Calculations on NH4FeCl4 (I41/a, no. 88) with r2SCAN+rVV10 yield an energy of formation of -0.90 eV/atom. With HSE, we obtain for cubic nitrogen dioxide a computed band gap of 4.45 eV.